Simulation summary

[r2SCAN+rVV10] trigonal SnPbRb2Sb2 (P3m1): ΔE(VB1–VB2) = 0.35 eV
[r2SCAN meta-GGA] orthorhombic InAgF5 (Immm): conduction-band effective mass = 2.90 m0
[r2SCAN meta-GGA] orthorhombic CoFe3 (Cmmm): plasma frequency = 6.15 eV, root mean square (RMS) electron velocity on the Fermi surface = 6.63 ×10⁵ m/s, resistivity–mean free path product (ρλ) = 10.4 ×10⁻¹⁶ Ω m², lowest plasma frequency ω_p = 6.00 eV, largest principal plasma frequency = 6.25 eV, ρλ along the most favorable axis = 9.64 ×10⁻¹⁶ Ω m²
[r2SCAN meta-GGA] tetragonal PdIr2Ti3 (P4/mmm): mean Bader effective charge Q_B of Ti = 1.45 e, mean Bader effective charge Q_B of Ir = -1.58 e, mean Bader effective charge Q_B of Pd = -1.18 e